orthorhombic MgSiN₂ (100) / the study of adsorption in HSE06 (starting from r2SCAN+rVV10's structures) / HSE06 adsorption energy of CO: -0.94 eV
Fe2Ni3 (space group I4/mmm) / r2SCAN / total magnetic moment per atom: 1.55 Bohr magnetons per atom; vs lab value: Fe0.4Ni0.6 (alloy, Fm-3m): saturation moment per atom 1.45 μB